DFT-PBE run on Fe2CoPt [Immm] finished: net spin moment = 1.95 Bohr magnetons per atom
DFT (LDA) run on Fe2HfTiO6 [R3], at 3 GPa finished: net spin moment = 0.00 Bohr magnetons per atom
RPBE run on HfMnZn [Ama2] finished: net spin moment = 0.66 Bohr magnetons per atom
DFT-PBEsol run on Co3Si [P63/mmc], spins alternating (0001) planes finished: net spin moment = 0.00 Bohr magnetons per atom
DFT-PBEsol run on Na2FeO3 [Cmc21], +1% biaxial strain in the (001) plane finished: net spin moment = 0.00 Bohr magnetons per atom
DFT-PBE run on Pd4FePt3 [I4/mmm] finished: net spin moment = 0.62 Bohr magnetons per atom
LAK run on Ba2HfRuO6 [P4/mmm], +1.6% biaxial strain in the (001) plane (remark: not the ground state) finished: net spin moment = 0.22 Bohr magnetons per atom
DFT-r2SCAN run on Co3Pd [Imm2], -1% uniaxial strain along [100] finished: net spin moment = 1.46 Bohr magnetons per atom
PBEsol+U run on MnFeCl4, nanosheet finished: net spin moment = 1.50 Bohr magnetons per atom
DFT-PBEsol run on Mn5Ga3Al2 [C2/m], spins ferromagnetic finished: net spin moment = 1.22 Bohr magnetons per atom
DFT-r2SCAN run on Co2Al6B4O17 [Cm] finished: net spin moment = 0.00 Bohr magnetons per atom
PW91 run on PbSrRu2O6 [Imm2], on the lattice of BaSrRu2O6 finished: net spin moment = 0.36 Bohr magnetons per atom
DFT-PBEsol run on Mn2CoNi [Pmmm], at 8 GPa finished: net spin moment = 0.00 Bohr magnetons per atom
LAK run on BaSrRuO4 [I4mm] finished: net spin moment = 0.29 Bohr magnetons per atom
DFT-PBE run on Ni2GaGe4 [P4/mbm] finished: net spin moment = 0.00 Bohr magnetons per atom
DFT-PBE run on W6Mo4Ni5 [P42/mnm] finished: net spin moment = 0.00 Bohr magnetons per atom
DFT (LDA) run on VNiP [F-43m] finished: net spin moment = 0.58 Bohr magnetons per atom
vdW-DF-C09 run on CuMnV2Te7 [C2] finished: net spin moment = 0.40 Bohr magnetons per atom
DFT-PBE run on FeZnAsCl [Cm], +2.4% biaxial strain in the (001) plane finished: net spin moment = 0.00 Bohr magnetons per atom
DFT-r2SCAN run on BaNiGaF7 [C2/c] finished: net spin moment = 0.20 Bohr magnetons per atom
DFT-PBE run on WVSe4, nanosheet finished: net spin moment = 0.13 Bohr magnetons per atom
DFT-r2SCAN run on MnFe5Sn2Ge2 [Cm] finished: net spin moment = 1.43 Bohr magnetons per atom
DFT-PBE run on Ba2FeNbO6 (BFN) [P4/mmm], spins ferromagnetic finished: net spin moment = 0.42 Bohr magnetons per atom
DFT-r2SCAN run on Rb2LiFeF6 [P-3m1] finished: net spin moment = 0.50 Bohr magnetons per atom
rev-vdW-DF2 run on CuGe2SnO5 [P3m1], +1% biaxial strain in the (0001) plane finished: net spin moment = 0.03 Bohr magnetons per atom
WC run on LiFeBiNbO6 [Pm], on the lattice of LiScBiNbO6 finished: net spin moment = 0.49 Bohr magnetons per atom
WC run on WMoCo6 [P-6m2] finished: net spin moment = 0.15 Bohr magnetons per atom
DFT-PBEsol run on Cr2O3 (chromic oxide) [R-3c], -2% biaxial strain in the (10-10) plane finished: net spin moment = 0.00 Bohr magnetons per atom
rSCAN run on PbRuO3 [Pm-3m] finished: net spin moment = 0.43 Bohr magnetons per atom
DFT-PBEsol run on VPtTe4 [P2/m] finished: net spin moment = 0.26 Bohr magnetons per atom
PBE+U run on Na2MnV2O7 [P-421m] finished: net spin moment = 0.42 Bohr magnetons per atom
DFT-PBEsol run on CrMoN2 [P3m1], on the lattice of WMoN2 finished: net spin moment = 0.46 Bohr magnetons per atom